Computed values

HSE06 predicts that a (010) film of RuIrCo3 (slab thickness of about 7 Å, indexed in the ordered cell, Co atoms nearest the surface replaced with Rh) has a total magnetic moment per atom of 1.01 μB per atom.
r2SCAN gives a (100) film of Na3CrO4 (slab thickness of about 10 Å, indexed in the ordered cell, O atoms nearest the surface replaced with Se) a total magnetic moment per atom of 0.12 μB per atom.
BEEF-vdW predicts that Sb2CrS6 (C2/m) has a total magnetic moment per atom of 0.26 μB per atom.
r2SCAN gives VFePt2 (Pmmn) (remark: doubtful) a total magnetic moment per atom of 0.39 μB per atom.